Computed values

rhombohedral CuPt3Sc4 [R-3m] by r2SCAN -> Sc 3d PDOS at EF (states/eV/Sc atom) 0.51, Pt 5d PDOS at EF (states/eV/Pt atom) 0.24, Cu 3d PDOS at EF (states/eV/Cu atom) 0.077
hexagonal CuBaP [P6_3/mmc] by r2SCAN -> Ba 5d PDOS at EF (states/eV/Ba atom) 0.13, Cu 3d PDOS at EF (states/eV/Cu atom) 0.015, P 3p PDOS at EF (states/eV/P atom) 0.045
L12 Cu3Al [Pm-3m] by r2SCAN -> Cu 3d PDOS at EF (states/eV/Cu atom) 0.093, Al 3p PDOS at EF (states/eV/Al atom) 0.49
monoclinic VZrTe4 [P2/m] by r²SCAN+rVV10 -> Zr 4d PDOS at EF (states/eV/Zr atom) 0.19, V 3d PDOS at EF (states/eV/V atom) 0.77, Te 5s PDOS at EF (states/eV/Te atom) 0.008, Te 5p PDOS at EF (states/eV/Te atom) 0.28
monoclinic As3Se4 [C2/m] by r²SCAN+rVV10 -> As 4s PDOS at EF (states/eV/As atom) 0.010, As 4p PDOS at EF (states/eV/As atom) 0.33, Se 4p PDOS at EF (states/eV/Se atom) 0.12
trigonal AlFeVC [P-3m1] by r2SCAN -> V 3d PDOS at EF (states/eV/V atom) 1.11, Fe 3d PDOS at EF (states/eV/Fe atom) 0.58, Al 3p PDOS at EF (states/eV/Al atom) 0.10, C 2p PDOS at EF (states/eV/C atom) 0.14
tetragonal ZnRh2Y4 [P4/mmm] by r2SCAN -> Y 4d PDOS at EF (states/eV/Y atom) 0.91, Rh 4d PDOS at EF (states/eV/Rh atom) 0.30, Zn 3d PDOS at EF (states/eV/Zn atom) 0.014
tetragonal ZrMg14Ca [P4/mmm] by r2SCAN -> Ca 3d PDOS at EF (states/eV/Ca atom) 0.84, Zr 4d PDOS at EF (states/eV/Zr atom) 2.24
La2ScIr4Ga3 [P-4m2] by r2SCAN -> La 5d PDOS at EF (states/eV/La atom) 0.61, La 4f PDOS at EF (states/eV/La atom) 0.073, Sc 3d PDOS at EF (states/eV/Sc atom) 0.73, Ir 5d PDOS at EF (states/eV/Ir atom) 0.34, Ga 4s PDOS at EF (states/eV/Ga atom) 0.059, Ga 4p PDOS at EF (states/eV/Ga atom) 0.37
cubic Rh4Ca3Si4 [I-43m] by r2SCAN -> Ca 3d PDOS at EF (states/eV/Ca atom) 0.26, Rh 4d PDOS at EF (states/eV/Rh atom) 0.31, Si 3p PDOS at EF (states/eV/Si atom) 0.32
tetragonal Ga3Pd4La2Ca [P-4m2] by r2SCAN -> Ca 3d PDOS at EF (states/eV/Ca atom) 0.43, La 5d PDOS at EF (states/eV/La atom) 0.90, La 4f PDOS at EF (states/eV/La atom) 0.097, Pd 4d PDOS at EF (states/eV/Pd atom) 0.26, Ga 4s PDOS at EF (states/eV/Ga atom) 0.052, Ga 4p PDOS at EF (states/eV/Ga atom) 0.72
orthorhombic Co3Hf2Si4 [Pbcn] by r2SCAN -> Hf 5d PDOS at EF (states/eV/Hf atom) 0.72, Co 3d PDOS at EF (states/eV/Co atom) 0.70, Si 3p PDOS at EF (states/eV/Si atom) 0.16